Q: What does r2SCAN meta-GGA give for TlZrF$_5$ (P2$_1$/c)?
A: The formation energy per atom is -3.49 eV/atom.

Task: estimate the r²SCAN+U result for Ni2HfO4 (Fd-3m).
Answer: formation energy per atom -2.25 eV/atom

Task: estimate the r²SCAN+rVV10 result for Cs3PaSe4 (Pnma) (no spin).
Answer: formation energy per atom -1.44 eV/atom

Task: estimate the r²SCAN+U result for NaV$_2$O$_5$ (Cmcm).
Answer: formation energy per atom -2.38 eV/atom

Q: What does r2SCAN meta-GGA give for NaSrCu$_2$F$_7$ (C2/c)?
A: The formation energy per atom is -2.68 eV/atom.

Q: What does GGA-PBEsol give for Nb$_6$Co$_8$Be$_8$Al$_7$ (Fm-3m)?
A: The formation energy per atom is -0.38 eV/atom.

Task: estimate the GGA-PBE result for ThCr2Si2-type Co2PrSi2.
Answer: formation energy per atom -0.73 eV/atom

Q: What does r2SCAN meta-GGA give for U$_3$Rh$_4$Ge$_4$ (Cm)?
A: The formation energy per atom is -0.52 eV/atom.

Q: What does r²SCAN+rVV10 give for LiEuAs (Pnma)?
A: The formation energy per atom is -1.22 eV/atom.

Q: What does r2SCAN meta-GGA give for MgPd5Bi (P4/mmm)?
A: The formation energy per atom is -0.39 eV/atom.

Task: estimate the r²SCAN+rVV10 result for FeI$_2$ (P4$_2$/nmc).
Answer: formation energy per atom -0.28 eV/atom
Measurements on FeI2 (P-3m1) find a formation enthalpy of -24.2 kcal/mol, or -0.35 eV/atom (298 K).

Task: estimate the r2SCAN meta-GGA result for Ca$_3$LuSi$_6$ (Amm2).
Answer: formation energy per atom -0.50 eV/atom